Simulation summary

[DFT-r2SCAN] Ba3W2O9 (space group R-3m): magnetic moment per atom = 0.00 μ_B/atom
[DFT-r2SCAN] Rh4In3Ga (space group P4/mmm), (103) surface: vacuum work function = 4.58 eV
[DFT-r2SCAN] FeIr (space group Pm-3m): mass per unit volume = 15.41 g cm⁻³, formation energy ΔEcp relative to the most competing phases = -56 meV/atom, cohesive energy of the solid = 6.09 eV per atom, electronic DOS g(EF) = 0.24 per eV per atom
[DFT-HSE06] Ba3Nb4O12 (space group Im-3m): E_f = -2.92 eV per atom
[r²SCAN+rVV10] Dy3NTe3 (space group P21/c): mass per unit volume = 7.50 g cm⁻³, formation energy ΔEcp relative to the most competing phases = -4 meV/atom
[DFT-r2SCAN] (310) La9In4 surface (space group I4/m): vacuum work function = 2.73 eV
[r²SCAN+rVV10] Ba15FeP48 (space group P1): mean atomic volume = 24.7 Å^3/atom
[DFT-r2SCAN] CsGeTaS5 (space group P-1): mass per unit volume = 4.11 g cm⁻³, formation energy ΔEcp relative to the most competing phases = -14 meV/atom, cohesive energy of the solid = 4.44 eV per atom [experiment: density = 4.363 g/cm³ (triclinic, calculated from X-ray cell)]
[DFT-r2SCAN] (10-10) Ca2OsAl3 surface (space group P63/mmc): vacuum work function = 2.79 eV
[DFT-r2SCAN] CuMnTiS4 (space group Imma): mass per unit volume = 3.94 g cm⁻³, formation energy ΔEcp relative to the most competing phases = 3 meV/atom, cohesive energy of the solid = 4.45 eV per atom, electronic DOS g(EF) = 0.27 per eV per atom
[DD-r²SCANH with spin-orbit coupling] Al2GeTe (space group I-42d): theoretical E_gap = 1.57 eV
[r²SCAN+rVV10] AgCuZnSnTe4 (space group I-4): mean atomic volume = 29.8 Å^3/atom
[r²SCAN+rVV10] In2SbTe (space group I41/amd): mean atomic volume = 28.5 Å^3/atom
[r²SCAN+rVV10] wurtz-stannite Li2CdGeO4: E_f = -1.97 eV per atom
[DFT-r2SCAN] Hf3Co8Ga (space group R-3m), (0001) surface: surface energy σ = 2.18 J/m^2
[DFT-HSE06] In6TeO12 (space group R-3): magnetic moment per atom = 0.00 μ_B/atom